Computed values

compound, case, method, remark, minimum bond length from adsorbed-species carbon to surface ruthenium [Å], minimum bond length from adsorbed-species oxygen to surface ruthenium [Å], internal C-H bond length of the adsorbate [Å], internal C-O bond length of the adsorbate [Å], internal O-H bond length of the adsorbate [Å]
CHOH adsorbed on Ru(0001) precovered with 3.1 Me-amd per nm², "1.59 nm² cell, Me-amd: N,N'-dimethylacetamidinate", rev-vdW-DF2, an adsorbed state may be short-lived, 2.03, 2.25, 1.11, 1.45, 1.02